First-principles data

compound & space group & system & functional & remark & surface energy σ [J m-2] \\
\hline
pyrite-type PdSb2 & - & (111)-oriented surface, 11.2 Å film & PET-OMat-S (machine-learned potential) & - & 0.72 \\
CoAgCu3 & Imm2 & (010) surface, 5.5 Å film & DFT (PBE) & - & 1.43 \\
tetragonal ordered Hf0.5Ti0.5N & P4/mmm, No. 123 & (110)-oriented surface, 4.4 Å film & rev-vdW-DF2 & - & 1.77 \\
CuAlTe2 & I-42d & (110) surface, 8.5 Å film & PBE+D3(BJ) & doubtful: it includes the strain energy of another functional's geometry & 0.56 \\